Simulation summary

MnRuCl6 (C2/m), constrained to the MnRuBr6 lattice by HSE06 hybrid DFT -> net magnetic moment μ 0.87 μ_B/atom
CuAl2-type FeGe2 by SevenNet-l3i5 (machine-learned potential) -> cell volume per atom 14.5 Å3/atom
TiWV2C4 (C2/m) by PET-OMat-S (machine-learned potential) -> cell volume per atom 9.7 Å3/atom
Al3B5N5P3 (P3m1) by r²SCAN+D3(BJ) -> cell volume per atom 10.5 Å3/atom